{"formula": "tetradymite-type Bi2Se2Te", "case": "tin at the bismuth position (SnBi), 1 in 14", "xc": "PBE+D3(BJ)", "cell parameter a [Å]": 4.221, "cell parameter along the c axis [Å]": 29.04, "average of the 6 shortest interatomic distances from the doping site [Å]": 3.001, "ΔV_atom/V_atom [%]": -0.882}
{"formula": "PdTaNbS6", "case": "two-dimensional structure", "xc": "DFT-PBE", "cell parameter a [Å]": 3.282, "b-axis length [Å]": 18.28, "separation of the outermost nuclei along the surface normal [Å]": 3.653}
{"formula": "rhombohedral SrTiNi2Sb2", "sg": "R3m", "xc": "DFT-PBEsol", "cell parameter a [Å]": 4.256, "cell parameter along the c axis [Å]": 23.77}
{"formula": "monoclinic GaVSe4", "sg": "C2", "xc": "DFT-PBEsol", "cell parameter a [Å]": 7.693, "b-axis length [Å]": 10.18, "cell parameter along the c axis [Å]": 5.438, "mass per unit volume [g/cm3]": 4.814, "average nearest-neighbor distance ⟨d_NN⟩ [Å]": 2.302, "Ga–neighbour distance averaged over the 4 closest atoms [Å]": 2.424}